## Ir(111) in contact with rock salt-structured VN(110)
r2SCAN+rVV10 results
work of separation W_sep: 3.94 J m⁻²
adhesion energy Wad (capped at twice the metal's surface energy): 3.94 J m⁻²
Young's contact angle: 69.2 degrees
metal–substrate distance: 2.00 Å

## F-43m ZnS(110) on R3c BiFeO3(11-20)
r2SCAN+rVV10 results
work of separation W_sep: 1.06 J m⁻²
shortest interatomic distance across the interface: 1.95 Å
interfacial dipole energy: 1.29 eV

## Bi(0001) in contact with rutile-structured ZnF2(110)
r2SCAN+rVV10 results
metal–substrate distance: 2.32 Å

## P-3m1 BaMg2Sb2(10-11) on P-3m1 Sm2O2S(01-11)
r2SCAN+rVV10 results
work of separation W_sep: 0.731 J m⁻²
shortest interatomic distance across the interface: 1.96 Å
interfacial dipole energy: 0.282 eV

## Pna21 BiInO3(010)/Imma MgB7(010) stack
r2SCAN+rVV10 results
work of separation W_sep: 2.78 J m⁻²
shortest interatomic distance across the interface: 1.47 Å
interfacial dipole energy: -0.419 eV

## Cmcm ZrSi2(001) on C2/m Pt3Si(11-1)
r2SCAN+rVV10 results
work of separation W_sep: 3.50 J m⁻²
shortest interatomic distance across the interface: 2.30 Å
junction contact potential: -1.00 eV

## magnesium cadmium selenide Mg2CdSe3 (space group Cc)
an estimate of the branch point (r2SCAN) results
EBP − E_VBM: 1.87 eV

## Be3Ni on amorphous SiO2
r²SCAN results
remark: a learned potential made the glass
effective metal work function: 3.95 eV
work function Φ of the detached electrode: 4.30 eV
rigid work of separation: 1.61 J m⁻²

## In0.3125Ga0.6875As/In0.5625Al0.0625Ga0.375As on InP(001)
HSE06+SOC results
ΔEc (In0.5625Al0.0625Ga0.375As relative to In0.3125Ga0.6875As): 0.00950 eV
ΔEv (In0.3125Ga0.6875As relative to In0.5625Al0.0625Ga0.375As): 0.0929 eV
calculated energy gap of In0.3125Ga0.6875As: 0.589 eV
calculated energy gap of In0.5625Al0.0625Ga0.375As: 0.691 eV

## R-3m RbDyS2(10-14)/F-43m InAs(110) junction
r2SCAN+rVV10 with HSE06 band edges results
remark: 4f levels left out
ΔEv (RbDyS2 relative to InAs): -1.18 eV
ΔEc (RbDyS2 relative to InAs): 1.67 eV

## Fm-3m Au(100) on R-3m RbLaS2(10-14), fit 3
r2SCAN+rVV10 with HSE06 band edges results
remark: this method failed a lab check: a barrier's change between two metals on one substrate
n-type Schottky barrier: 1.21 eV
p-type Schottky barrier: 2.22 eV

## I4/mmm In(101) on Im-3m Cr(110), fit 3
r2SCAN+rVV10 results
work of separation W_sep: 2.57 J m⁻²
shortest interatomic distance across the interface: 2.78 Å
junction contact potential: -0.859 eV